First-principles data

DFT (r2SCAN) gives BaSn(BO3)2 (R-3) a distance to the next valence band of 0.10 eV.

r2SCAN+rVV10 predicts that Rb3Sc2TiTe6 (C2/m) has a volume of 33.0 Å³/atom.

DFT (r2SCAN) predicts that Ti3Rh2Ir (P4/mmm) has a unscreened plasma energy of free electrons of 4.06 eV, a least unscreened plasma energy over polarisations of 3.33 eV, a lowest plasmon of 11.46 eV, a sunlight absorbed by an opaque piece of 42 %, a daylight through a 10 nm film of 20 % and a width of hyperbolic range of 0.00 eV.

DFT (r2SCAN) gives Y5Ir2Au (I4/mcm) a colour CIELAB (L*) of 79, a colour CIELAB (a*) of 2, a colour CIELAB (b*) of 1 and a colour CIELAB (C*) of 2.

DFT (r2SCAN) predicts that Ni2Ga (P63/mmc) has a volume of 11.4 Å³/atom.

r2SCAN+rVV10 predicts that C36H24Cl4N2O8 (P-1) has a volume of 10.4 Å³/atom.

DFT (r2SCAN) predicts that MgPd6Au5 (Cmmm) has a reflectance (450 nm) of 53 %, a reflectance (550 nm) of 60 %, a reflectance (633 nm) of 64 % and a reflectance (650 nm) of 65 %.

DFT (r2SCAN) predicts that Ti2RuB2 (P4/mbm) has an interband ε2 (0.5 eV) of 44, an interband ε2 (0.75 eV) of 40, an interband ε2 (1 eV) of 34, an interband ε2 (1.25 eV) of 35, an interband ε2 (1.5 eV) of 28 and an interband ε2 (2 eV) of 23.

DFT (r2SCAN) predicts that Ba2As2O5 (P21/c) has an electron density of states mass of 1.3 m_e, an effective density of conduction states at 300 K of 3.9e+19 per cm³, a distance to the next conduction band of 0.60 eV, a hole mass of 4.9 m_e, a hole density of states mass of 5.9 m_e and an effective density of valence states at 300 K of 3.6e+20 per cm³.

DFT (r2SCAN) predicts that YAgAu (I4mm) has an energy of formation of -0.65 eV/atom.

hybrid DFT (HSE06) predicts that BiNpCl6 (R-3) has a computed least direct gap of 3.01 eV.

DFT (r2SCAN) predicts that Hf4Zn3In (Pmmm) has a permittivity at 633 nm (ε1) of -0.15 and a permittivity at 633 nm (ε2) of 16.